Calculated properties

hybrid DFT (HSE06) gives Si3Sn (space group #156) a theoretical bandgap of 0.5 eV.

hybrid DFT (HSE06) gives Mo5Al (space group P2/m) a theoretical bandgap of 0.0 eV.

DD-r2SCANH gives Al2In3P4Sb (space group #44) (-0.8% uniaxial strain along [100]) a theoretical bandgap of 1.3 eV.

PBEsol+DMFT predicts that PtRhTi2 (space group #123) has a theoretical bandgap of 0.0 eV.

rVV10 predicts that At4CdZn (space group #10) has a theoretical bandgap of 0.9 eV.

DFT (PBEsol) gives TaOsFeZn (space group Imm2) a theoretical bandgap of 0.0 eV.

HISS predicts that Re3Si (space group #223) has a theoretical bandgap of 0.0 eV.

hybrid DFT (HSE06) gives AgAl2LiSeTe3 (space group #8) a theoretical bandgap of 1.8 eV.

DFT (PBEsol) gives Al2Ca2Cd3Ga2Zn (space group #5) a theoretical bandgap of 0.0 eV.

DFT (PBEsol) gives AlMoNbTa (space group #99) a theoretical bandgap of 0.0 eV.

M05-2X predicts that SrCuInS3 (space group Cmcm) has a theoretical bandgap of 4.3 eV.

WC gives BaSrMg4Ag6 (space group P6/mmm) a theoretical bandgap of 0.0 eV.